First-principles data

| Crystal | System | Method | Remark | Minimum harmonic wavenumber among the band's modes [cm^-1] | Highest harmonic normal-mode frequency within the band [cm^-1] | Harmonic vibrational frequency for an electric field normal to the surface [cm^-1] | Infrared absorption wavenumber (harmonic approx., in-plane field) [cm^-1] |
|---|---|---|---|---|---|---|---|
| α-cristobalite SiO2(101) surface with 4.9 single silanol groups per nm² | band of the rock of CH3 bonded to Ga (mixed with the motion of the slab's own bonds; 4 modes per cell) at the reacting site after the step O-SiMe3* + GaMe3 → O-GaMe2* + SiMe4 (earlier: SiMe3(NMe2) binds at O-H and loses NMe2 as HNMe2), A_cell = 1.6 nm² | r²SCAN+rVV10 | such values missed their lab check in r2SCAN+rVV10; the product may have lower forms; less sure, as it couples to atoms that were held | 713 | 775 | 770 | 732 |